{"formula": "diamond cubic Si", "sg": "Fd-3m", "case": "substitutional Sn impurity complexed with Ni at an interstitial site, charge +1, spin 1/2, about Cs symmetry, nucleus: Ni with 5 Si at 2.26 to 2.38 Å and 1 Sn at 2.52 Å, part of the defect and with the most spin", "xc": "HSE06", "remark": "transition-metal guests' couplings missed their lab check; sensitive to the k-mesh; the orbital term is left out, and may be large", "b(⁶¹Ni) (A∥ = a_iso + 2b) [MHz]": 44.6}
{"formula": "c-BN", "case": "substitutional Ni impurity at the B site, charge -1, spin 1, about Cs symmetry, nucleus: Ni with 4 N at 1.81 to 1.82 Å, part of the defect and with the most spin", "xc": "r2SCAN on HSE06 geometries", "remark": "transition-metal guests' couplings missed their lab check; the orbital term is left out, and may be large", "b(⁶¹Ni) (A∥ = a_iso + 2b) [MHz]": 18.5}
{"formula": "MgO", "sg": "Fm-3m", "case": "Ni on Mg's site, charge +1, spin 1/2, about D4h symmetry, nucleus: Ni with 6 O at 1.94 to 2.13 Å, part of the defect and with the most spin", "xc": "r2SCAN on HSE06 geometries", "remark": "transition-metal guests' couplings missed their lab check; the orbital term is left out, and may be large", "b(⁶¹Ni) (A∥ = a_iso + 2b) [MHz]": -64.2}